Calculations on the Σ19(532) STGB with a [$\bar{1}$11] tilt axis in bcc-Fe with r2SCAN (remark: r2SCAN probably overstates its magnetism; may depend on the cell's size) yield a shortest Fe-Fe distance of 2.32 Å.